Calculated properties

AlN (aluminum nitride), Si-C pair (SiAl–CN), defect charge 0, Cs point symmetry
functional: HSE06 at r2SCAN's lattice
Si-C bond distance at the defect site: 1.781 Å